Computed values

| Compound | Space group | System | Theory | Remark | Result |
|---|---|---|---|---|---|
| In4Ga2P3As3 | P3m1 | at 2 GPa | DFT-PBEsol | - | volume 24.2 Å³/atom |
| LaHgS₂ | Pmma, no. 51 | keeping the LaAuS₂ lattice | DFT (r2SCAN) | - | mean distance to the nearest neighbour 2.756 Å; mean distance from the Hg site to its 2 nearest neighbours 2.605 Å |
| Mg₂ScPd₃ | P4/mmm, no. 123 | - | WC | - | volume 16.3 Å³/atom |
| ordered Hf₀.₅Zr₁.₅Hg | P4mm, no. 99 | keeping the HfZr₃Pt₂ lattice | DFT (r2SCAN) | - | mean distance to the nearest neighbour 2.930 Å; mean distance from the Hg site to its 8 nearest neighbours 2.933 Å |
| ScPt₂In | I4̄m2, no. 119 | - | MACE-MPA-0 (machine-learned potential) | without LO-TO splitting | top optical phonon 222 cm-1 |
| Ag2TlBiCl6 | R3 | - | vdW-DF3-opt1 | - | volume 27.1 Å³/atom |
| SnZrCl₆ | R3̄, no. 148 | - | DFT (r2SCAN) | - | volume 28.0 Å³/atom |
| LaPdGa2Al4 | P4/mmm | - | DFT-PBEsol | - | energy of formation -0.63 eV/atom |
| TiRhSn | P6₃/mmc, no. 194 | keeping the TiRhGe lattice | DFT-PBEsol | - | phonon-limited resistivity at 300 K 17.7 μΩ cm |
| BaSrZnGa | R3m | - | DFT-PBEsol | - | volume 35.2 Å³/atom |
| LaHBrI | R3m | at 0.5 GPa | HSE06+D3 | - | lowest optical phonon at the zone centre (negative if imaginary) 82.77 cm⁻¹ |
| GaB₄AsP₃Sb | P1, no. 1 | - | DFT (LDA) | - | theoretical band gap 0.93 eV |
| CsKHgSe₂ | I4̄m2, no. 119 | - | DFT (r2SCAN) | - | energy of formation -0.85 eV/atom |
| H₆O₂ICl | R3m, no. 160 | (0001) plane strained biaxially by -1% | rVV10 | without LO-TO splitting | top optical phonon 2902 cm-1 |
| ZnSeF | C2 | +2.4% biaxial strain in the (001) plane | MACE-MPA-0+D3(BJ) (machine-learned potential) | - | volume 20.8 Å³/atom |
| SrGaSi | I4₁md, no. 109 | - | PET-MAD-S 1.6 (machine-learned potential) | - | bulk modulus 53 GPa |